Calculated properties

Within r2SCAN shifted to the HSE06 gap, NaBi$_3$O$_4$I$_2$ in Amm2 is found to have a direct optical absorption onset E$_{onset}$ at 1 μm⁻¹ of 3.12 eV, a computed offset of the absorption onset above the band gap of 0.44 eV, a direct optical absorption onset E$_{onset}$ at 10 μm⁻¹ of 3.73 eV, an optical absorption coefficient for vertical transitions at a wavelength of 589 nm of 0.00 per μm and a photovoltaic efficiency limit of a 0.5 μm film from direct optical transitions of 2.8 %.

Within r2SCAN+U shifted to the HSE06 gap, LaCr(PO$_4$)$_2$ in P-3 is found to have a direct optical absorption onset E$_{onset}$ at 1 μm⁻¹ of 5.51 eV, a computed offset of the absorption onset above the band gap of 0.12 eV, a direct optical absorption onset E$_{onset}$ at 10 μm⁻¹ of 6.49 eV, an optical absorption coefficient for vertical transitions at a wavelength of 589 nm of 0.00 per μm and a photovoltaic efficiency limit of a 0.5 μm film from direct optical transitions of 0.0 %.